DD-PBE0 on HSE06 geometries predicts that a Fe-for-Ga substitution adjacent to a Mg-for-Ga substitution (Fe$_\text{Ga}$–Mg$_\text{Ga}$) in GaN (charge -1, spin 5/2, about Cs symmetry, nucleus: Fe with 4 N at 1.92 to 1.98 Å, part of the defect and with the most spin) (remark: transition-metal guests' couplings missed their lab check; the orbital term is left out, and may be large) has an isotropic hyperfine constant a of iron-57 of -14.5 MHz and an anisotropic ⁵⁷Fe hyperfine coupling constant b (A∥ = a + 2b) of -0.15 MHz.